{"formula": "bare (100)-oriented silicon surface with asymmetric dimers in a primitive (2×2) pattern", "case": "surface Si atom (bonded to 3 Si, and to C of the adsorbate; 0.4 Å below the adsorbate-free surface's top heavy atom) beside intact adsorbed HCOOH, coverage 0.85 × 10¹⁴ cm⁻²", "xc": "HSE06 ΔSCF on r2SCAN+rVV10 geometries", "remark": "at best metastable, as a reacted form is lower", "Si 2p3/2 binding energy (referenced to the vacuum level of the adsorbate-free surface, calibrated to one measured line) [eV]": 104.03, "Si 2p3/2 core-level shift with respect to the substrate line [eV]": -0.26}
{"formula": "dried amorphous SiO2, with strained, exposed Si and 1.4 free OH per nm²", "case": "Si atom (in H5Si2; bonded to 3 H and Si) of reacted Si2H6 (split into H5Si2 (on O) and H (on Si)), coverage 0.69 per nm²", "xc": "PBEsol ΔSCF on r2SCAN+rVV10 geometries", "remark": "its lab check passed, but had no case like this; one small patch, and a learned potential made the glass; the surface is metastable, as it has a lower form; other products may be lower", "Si 2p3/2 binding energy (referenced to the vacuum level of the adsorbate-free surface, calibrated to one measured line) [eV]": 105.81, "Si 2p3/2 core-level shift with respect to the substrate line [eV]": -2.76}